Task: estimate the r2SCAN meta-GGA result for ScTa6Ge in P4/nmm.
Answer: mass per unit volume 13.64 g/cm^3, energy above the lowest-energy combination of other phases 91 meV/atom, cohesive energy (E<sub>coh</sub>) 7.12 eV per atom and D(E<sub>F</sub>) 0.87 per eV per atom

Task: estimate the r2SCAN+U result for Cr<sub>2</sub>MnNiO<sub>6</sub> in R3.
Answer: maximum atomic magnetic moment μ<sub>max</sub> 2.95 Bohr magnetons, net magnetization 0.85 T and E(lowest non-FM order) − E(FM) -32 meV per magnetic atom

Q: What does r2SCAN meta-GGA give for Rh<sub>4</sub>Co<sub>3</sub>Zr in I4/mmm?
A: The shear modulus of elasticity is 72 GPa and the modulus of elasticity is 194 GPa.

Task: estimate the r2SCAN meta-GGA result for Cu<sub>3</sub>YO<sub>3</sub> in P2/c.
Answer: mass per unit volume 5.56 g/cm^3, energy above the lowest-energy combination of other phases 40 meV/atom and cohesive energy (E<sub>coh</sub>) 5.15 eV per atom

Q: What does r2SCAN+rVV10 give for AuCoCuSe<sub>3</sub> in P2<sub>1</sub>/m?
A: The mass per unit volume is 8.22 g/cm^3, the energy above the lowest-energy combination of other phases is 45 meV/atom, the cohesive energy (E<sub>coh</sub>) is 3.73 eV per atom and the D(E<sub>F</sub>) is 0.16 per eV per atom.

Q: What does r2SCAN meta-GGA give for AgRu<sub>2</sub>Ge in Fm-3m?
A: The V/N is 14.4 Å^3/atom.

Q: What does HSE06 hybrid DFT give for CuBiSe<sub>2</sub> in P3m1?
A: The theoretical lowest direct bandgap is 0.80 eV.

Task: estimate the r2SCAN+rVV10 result for Se<sub>4</sub>Br<sub>2</sub> in C2.
Answer: V/N 29.0 Å^3/atom